Y3NS2 (P-3m1) was studied in DFT-r2SCAN, where its average Bader volume per Y atom equals 14.6 Å³, its average Bader volume per N atom equals 17.7 Å³ and its average Bader volume per S atom equals 25.6 Å³. Within DFT-r2SCAN, CaLaH5 (No. 109) is found to have a ΔE_hull of 24 meV per atom, a cohesive energy (E_coh) of 3.19 eV per atom and a density of 3.67 g/cm³. TlLa(SeO3)2 (C2/c) was studied in r2SCAN + spin-orbit coupling, where its valence-band spin splitting equals 0.00 meV, its coefficient α of the SOC-induced valence-band spin splitting equals 0.00 eV Å, its energy separation of the spin-split conduction bands equals 0.00 meV and its coefficient α of the linear-in-k spin splitting in the conduction band equals 0.00 eV Å. Ca2Ni4Sn3Ge (P-4m2) was studied in DFT-r2SCAN, where its V/N equals 19 A^3/atom.